Simulation summary

When B substituting for Si (site 5 of 5) in SnSi5N8 (Pm) (1 in 10) is calculated with LMBJ, the M_tot per cell is 1 Bohr magnetons and the highest spin moment of any atom is 0.605 Bohr magnetons.
When cobalt substituting for lithium (CoLi) in LiCa2NTe (P4/mmm) (sublattice concentration 1/6) is calculated with GGA-PBEsol, the M_tot per cell is 2.078 Bohr magnetons and the highest spin moment of any atom is 1.691 Bohr magnetons.
We ran GGA-PBEsol on indium substituting for hafnium (InHf) in HfGeO4 (C2/c) (sublattice concentration 1/4) (remark: doubtful: it relaxed to a cell whose proportions differ from the given one's by over 8%) and found that its M_tot per cell is 1 Bohr magnetons and its highest spin moment of any atom is 0.073 Bohr magnetons.
We ran r²SCAN on Lu substituting for Zr (site 2 of 2) in CaZrGeO5 (P-1) (1 in 4) and found that its M_tot per cell is 1 Bohr magnetons and its highest spin moment of any atom is 0.271 Bohr magnetons.
When a neutral Sc-on-Mn antisite in ScMnAlS4 (Imma) (28-atom cell) is calculated with LDA (remark: doubtful: the moment doesn't fit the electron count, so bands are partly filled on this k-mesh), the M_tot per cell is 4.793 Bohr magnetons and the highest spin moment of any atom is 4.322 Bohr magnetons.
We ran r²SCAN on a neutral magnesium antisite on the uranium site (MgU) in Ba2MgUO6 (Fm-3m) (40 atoms per supercell) and found that its M_tot per cell is 0.001 Bohr magnetons and its highest spin moment of any atom is 0.000 Bohr magnetons.
When a neutral selenium-site vacancy (VSe) in Na2FeSe2 (Ibam) (30 atoms per supercell) is calculated with HSE06 (remark: not the ground state), the M_tot per cell is 22 Bohr magnetons and the highest spin moment of any atom is 3.469 Bohr magnetons.
We ran LDA on a neutral indium-site vacancy (VIn) (site 1 of 3) in In3Ga5P7As (Pmm2) (32 atoms per supercell) (remark: doubtful) and found that its M_tot per cell is 0.001 Bohr magnetons and its highest spin moment of any atom is 0.000 Bohr magnetons.
We ran rev-vdW-DF2 on antimony substituting for silver (SbAg) in delafossite AgInO2 (sublattice concentration 1/7) and found that its M_tot per cell is 1.926 Bohr magnetons.
When cobalt substituting for aluminum (CoAl) in gamma-TiAl (sublattice concentration 1/16) is calculated with HSE06, the M_tot per cell is 0.077 Bohr magnetons and the highest spin moment of any atom is 1.876 Bohr magnetons.
We ran N12 on a neutral bismuth-site vacancy (VBi) in RbInBiH (R3m) (32 atoms per supercell) (remark: doubtful) and found that its M_tot per cell is 0.316 Bohr magnetons and its highest spin moment of any atom is 0.023 Bohr magnetons.
We ran r²SCAN on a neutral boron interstitial (B_i) in HfCrFeAl (F-43m) (32 atoms per supercell) (remark: doubtful) and found that its M_tot per cell is 25 Bohr magnetons and its highest spin moment of any atom is 3.226 Bohr magnetons.